{"formula": "amorphous SiO2 surface with OH at an areal density of 4.1 nm⁻²", "case": "C atom (in a molecule with no bond to the surface; bonded to 2 O and C) of intact adsorbed EtCOOH, coverage 0.69 per nm²", "xc": "HSE06 ΔSCF on r2SCAN+rVV10 geometries", "remark": "its lab check passed, but had no case like this; one small patch, and a learned potential made the glass; the surface is metastable, as it has a lower form", "C 1s BE (vs. E_vac of the adsorbate-free surface, one-point calibration to experiment) [eV]": 294.81}
{"formula": "diamond cubic Si", "sg": "Fd-3m", "case": "Ga on Si's site next to interstitial C, net spin 1 μB at charge 0 and 0 μB at charge -1, in a metastable form at charge 0", "xc": "HSE06 + one-dimensional multiphonon theory", "remark": "other routes probably dominate; such values missed their lab check badly, and real capture can be far faster", "electron-capture cross section of the 0 charge state at 300 K, direct multiphonon process [cm²]": 4.5e-18, "electron-capture cross section of the 0 charge state at 150 K, direct multiphonon process [cm²]": 6.1e-19, "electron-capture cross section of the 0 charge state at 450 K, direct multiphonon process [cm²]": 2e-17, "C_n (300 K, direct multiphonon capture, defect charge q = 0 before capture) [cm³/s]": 9.2e-11, "apparent activation energy for thermally activated electron capture, from σ_n(T) near 300 K, capture at charge 0 [eV]": 0.09}
{"formula": "clean copper (111) surface", "case": "tricarbonyl(2,3-dimethylbutadiene)ruthenium adsorbed on a full inhibitor layer of butylphosphonic acid (bound by BuPO3H2 → PC4H10O3* + ½ H2; 5.4 per nm²), 1.48 nm² cell", "xc": "transition-state theory on optB88-vdW//r2SCAN+rVV10", "remark": "not checked against measurements; with estimated vibrations", "log10[k_des,mol (s⁻¹)] at 150 °C": 12.7}
{"formula": "O-precovered Ru(0001) (0.25 ML, hcp sites, 2×2)", "case": "Cl atom (bonded to Ti, and to 3 Ru of the surface) of intact adsorbed TiCl4, coverage 0.99 per nm²", "xc": "RPBE ΔSCF on r2SCAN+rVV10 geometries", "remark": "not checked against measurements; partly dissociated, with a bond stretched by over 18%; at best metastable, as a reacted form is lower; a bond of the surface opens", "ΔE_B(Cl 2p3/2) relative to Ti-bonded Cl in TiCl4 gas with the surface's pre-adsorption work function added [eV]": -1.99}
{"formula": "gas-phase dissociative ionization e⁻ + Ir(C5Me5)(C2H4)2 → Ir(C5Me5)(C2H4)⁺ + C2H4 + 2 e⁻", "xc": "PBE0-D3(BJ)//ωB97X-D3(BJ)", "remark": "not checked against measurements", "thermochemical reaction threshold ΔE(0 K) [eV]": 8.23}
{"formula": "clean tungsten (110) surface", "case": "reaction Mo(CO)6 → Mo(CO)5* + CO* at a full inhibitor layer of pyridine (bound by pyridine → C5H4N* + ½ H2; 4.7 per nm²), less one molecule per cell,, 1.48 nm² cell", "xc": "rev-vdW-DF2//r2SCAN+rVV10", "remark": "not checked against measurements; other bonds change too; the inhibitors move aside, over an unknown barrier", "adsorbed-product state energy with respect to the isolated reactants [eV]": -1.79}
{"formula": "PF2O/Ir(111)", "xc": "rev-vdW-DF2", "shortest O-Ir distance (adsorbate O, surface Ir) [Å]": 2.14, "shortest P-Ir distance (adsorbate P, surface Ir) [Å]": 2.22, "O-P bond length of the adsorbed species [Å]": 1.55, "P-F bond length of the adsorbed species [Å]": 1.58}
{"formula": "reduced-density amorphous InGaZnO4 (ρ = 5.24 g cm⁻³)", "case": "Zn atom (with a share of the trapped electrons; neighbours O at 1.93 and 1.96 Å; nearest metal In at 2.60 Å; 1.67 Å from the defect) at an O vacancy (charge 0; the missing O was bonded to 1 In, 1 Ga and 1 Zn; nearest metals Zn at 1.7 Å, In at 1.7 Å, Ga at 2.8 Å, In at 3.1 Å and Ga at 3.3 Å)", "xc": "DFT-r2SCAN", "remark": "a learned potential made the glass", "excess s-electron population in the atomic sphere over that of the same atom in the absence of the defect": 0.10}
{"formula": "H_i defect in amorphous In-Ga-Zn oxide, cation ratio In:Ga:Zn = 5:1:6", "case": "charge +1, as a hydroxyl whose O is bonded to Zn at 2.05 Å, In at 2.18 Å, In at 2.22 Å, with the next O 1.52 Å from H", "xc": "DFT-r2SCAN", "remark": "a learned potential made the glass; this method's wavenumbers just missed their lab check", "harmonic wavenumber of the O–H stretching mode [cm-1]": 2604, "d_O-H [Å]": 1.020, "Bader charge of H [e]": 0.60}
{"formula": "CoSi2", "sg": "Fm-3m", "case": "(311) surface, fluorite-type structure, 16.0 Å slab, relaxed in the 1×1 cell, cut between atomic planes 0.40 Å apart, with Co outermost on one side and Si on the other, on the side cut with Co outermost, for the Co atom 1.24 Å below the outermost atom", "xc": "DFT-r2SCAN", "remark": "may be of another magnetic state; r2SCAN probably overstates the clean faces' magnetism", "outward relaxation relative to the bulk-terminated position [Å]": 0.00, "in-plane displacement from the bulk position [Å]": 0.05, "Bader effective charge Q [e]": -0.94, "shortest cobalt-silicon distance [Å]": 2.277}
{"formula": "Ti-substituted In2O3 (Ia-3, 3.12% of In atoms replaced, dopant density 9.5×10²⁰ cm⁻³)", "case": "periodic array of neutral dopants, site beside 6 O, at the undoped r2SCAN lattice, site symmetry 2, no spin-orbit coupling", "xc": "DFT-r2SCAN", "remark": "not checked against measurements; another form is close in energy, and other methods may prefer it", "mean height above the valence-band top of the Ti d level resonant with the conduction band [eV]": 3.64, "conduction-band Ti d-level bottom (VBM set to zero) [eV]": 3.34, "top of the Ti-derived d level resonant in the conduction band, referenced to E_v [eV]": 4.10, "filling factor of the Ti d level inside the conduction band (CB) [%]": 0.0, "dopant (Ti) contribution to the Ti d level within the conduction band (CB) [%]": 68}
{"formula": "zinc-blende AlAs", "sg": "F-43m", "case": "C on Al's site, charge +1, no free-carrier scattering, 1e20 defects/cm³", "xc": "HSE06 (partly with r2SCAN force constants) + T-matrix and Boltzmann transport", "remark": "the same calculation in r2SCAN missed its lab check on dopants that give free carriers; the defect's scattering is probably a little low", "k_L (T = 300 K, boundary scattering length 20 nm) [W/m-K]": 6.79, "k_L (T = 300 K, boundary scattering length 100 nm) [W/m-K]": 14.9, "k_L (T = 300 K, boundary scattering length 1000 nm) [W/m-K]": 30.7}
{"formula": "H2O + Si2H6 reaction yielding SiH2(OH)(SiH3) + H2 in water", "case": "undissociated molecules at 1 mol/L in pure water, no explicit solvent", "xc": "ωB97M-V/SMD//B3LYP-D4", "remark": "checked against only a few measurements", "ΔG_rxn at 25 °C [kJ/mol]": -48.6, "ΔE_rxn (electronic) [kJ/mol]": -36.1}
{"formula": "I atom transfer from adsorbed AlH2I to the Al-terminated Al3Ti(110) surface, leaving AlH2*", "xc": "harmonic transition-state theory on RPBE//rev-vdW-DF2", "log10 of the rate constant of the forward reaction in s⁻¹ at 200 °C": 10.3, "log10 of the rate constant of the forward reaction in s⁻¹ at 300 °C": 10.8, "log10 of the rate constant of the forward reaction in s⁻¹ at 400 °C": 11.1, "log10 of the reverse rate constant in s⁻¹ at 300 °C, per site at unit coverages": 11.6, "log10 of the fraction of gas-phase collisions with the surface that lead to reaction at 300 °C": 0.0}
{"formula": "non-crystalline In–Ga–Zn oxide with [In]:[Ga]:[Zn] = 1:3:2", "case": "O atom (bonded to 1 In, 1 Ga and 2 Zn; 2.56 Å from the defect) at interstitial H (charge -1; as H on metal; nearest metals Zn at 1.6 Å, Ga at 2.2 Å, Zn at 2.7 Å, Ga at 2.9 Å and In at 3.0 Å)", "xc": "DFT-r2SCAN", "remark": "such values missed their lab check; a learned potential made the glass; usually not the lowest form at this charge; the sign means little, as η is near 1", "¹⁷O QCC (C_Q) [MHz]": -2.52, "asymmetry parameter η of the electric field gradient tensor": 0.95}
{"formula": "non-crystalline In–Ga–Zn oxide with [In]:[Ga]:[Zn] = 1:1:2", "case": "Zn atom (bonded to 4 O at 1.95 to 2.06 Å), defect-free, quenched sample 4", "xc": "r2SCAN with semicore states", "remark": "such values missed their lab check; a learned potential made the glass", "⁶⁷Zn quadrupole coupling C_Q (eQV_zz/h) [MHz]": -13.1}
{"formula": "gaseous Co(SiCl3)⁻", "case": "quartet, anion of: (trichlorosilyl)cobalt", "xc": "PBE0-D3(BJ)//ωB97X-D3(BJ)", "remark": "the doublet is spin-contaminated, so the true gap may differ much; a ground state's spin is unsure", "electronic spin-state splitting E_doublet − E_quartet [eV]": 0.05}
{"formula": "N on Se's site in free-standing monolayer 1T-HfSe2", "xc": "DFT-HSE06", "remark": "such sites, shapes and spins missed their lab check", "net spin magnetic moment (q = -1) [Bohr magnetons]": 0.0, "shortest N–Hf interatomic distance at charge -1 [Å]": 2.04, "net Bader charge of N in the -1 charge state [e]": -1.67}
{"formula": "a-Si3N4 with 4.3 NH2/nm² and 4.3 NH/nm²", "case": "reaction OctPO3H2 → C8H18O3P* + H* (by O-H scission, opening one of the surface's Si-N bonds; OctPO3H2 = octylphosphonic acid), 2.33 nm² cell, gas at 10 Pa", "xc": "transition-state theory on rev-vdW-DF2//r2SCAN+rVV10", "remark": "this method missed its lab check on sticking probabilities; a higher saddle may lie on the way; its edge-sharing tetrahedra may be unusually reactive; one patch of a glass that a learned potential made; the product can fall back, so it assumes a further step that takes 1 s; the slab has a lower form", "log10 of the net turnover frequency in s⁻¹ at 150 °C, neglecting competing reactions": 1.8, "log10 of the net turnover frequency in s⁻¹ at 250 °C, neglecting competing reactions": 0.4, "log10 of the net turnover frequency in s⁻¹ at 350 °C, neglecting competing reactions": -2.3, "log10 of the net turnover frequency in s⁻¹ at 450 °C, neglecting competing reactions": -4.4}
{"formula": "amorphous In-Zn mixed oxide with a molar In-to-Zn ratio of 1:2", "case": "O atom (neighbours Zn at 2.01 Å (which has 4 O), Zn at 2.03 Å (5 O), In at 2.05 Å (4 O), In at 2.25 Å (4 O); 2.44 Å from the defect) at an O vacancy (charge 0; the missing O was bonded to 4 In; nearest metals In at 1.7 Å, In at 1.8 Å, In at 2.5 Å, Zn at 2.9 Å and In at 2.9 Å)", "xc": "DFT-r2SCAN", "remark": "such values missed their lab check; a learned potential made the glass; includes a lasting rearrangement of the glass", "¹⁷O QCC (C_Q) [MHz]": 3.54, "asymmetry parameter η of the electric field gradient tensor": 0.27}
{"formula": "a-Al2O3 slab with 7.2 surface OH per nm²", "case": "reaction EtOH → OEt* + H* (by O-H scission; EtOH = ethanol), 1.11 nm² cell, gas at 10 Pa", "xc": "transition-state theory on HSE06-D3(BJ)//r2SCAN+rVV10", "remark": "r2SCAN+rVV10 missed its lab check on sticking probabilities; one patch of a glass that a learned potential made; the slab has a lower form; with estimated vibrations", "log10 of the rate constant from the adsorbed state in s⁻¹ at 250 °C": 8.6}
{"formula": "a shorted capacitor of wurtzite Al0.67Sc0.33N (0001) between Pt(111) electrodes", "case": "8 cation planes thick, ordered alloy with zigzag chains of the rarer cation, fcc Pt strained to fit the film, abrupt single-domain model, with 2/3 N added for each outermost cation at its top interface, polarized away from the top interface", "xc": "RPBE on r2SCAN+rVV10 geometries", "remark": "not checked against measurements; an electrode reconstructed; includes any change in the interface's reconstruction", "energy change on adding nitrogen to the stoichiometric interface from N2 at 0 K, no correction applied [eV per N added]": 1.55}
{"formula": "the reaction NH3* + Br* → NH2* + HBr* on N/Ti-terminated TiN(100)", "xc": "rev-vdW-DF2", "remark": "this method missed its lab check; freeing the products takes more than this barrier; a lower minimum lies just before the saddle; no saddle was found on the path; a reactant or product has no intact minimum", "forward barrier on the proposed reaction coordinate, measured from the reactants adsorbed apart from each other [eV]": 2.06}
{"formula": "gaseous In(O)Me⁺", "case": "doublet, cation of: methyloxoindium", "xc": "ωB97X-D3(BJ)", "ZPVE [eV]": 1.024, "min. harmonic vib. freq. [cm-1]": 133, "ω_max (harmonic) [cm-1]": 3206}